An O atom (neighbours Ga at 2.04 Å (which has 5 O), In at 2.08 Å (5 O), Zn at 2.17 Å (5 O), In at 2.21 Å (5 O); 3.84 Å from the defect) at an O vacancy holding one H (charge +1; as H on metal; the missing O was bonded to 2 In and 1 Ga; nearest metals Ga at 1.9 Å, In at 2.3 Å, In at 2.6 Å, Zn at 2.8 Å and In at 3.1 Å) in amorphous InGaZnO4 (cooled at 270 K/ps) was studied in r²SCAN (remark: not checked against measurements; a learned potential made the glass; without the cell's charged background, about 0.2 eV higher per unit of positive charge; with the core hole its sign may differ), where its O 1s BE shift (initial state only) vs. mean O BE of the defect-free film equals 0.19 eV and its initial-state contribution to the O 1s binding energy shift, referenced to the same atom with no defect present equals 0.45 eV.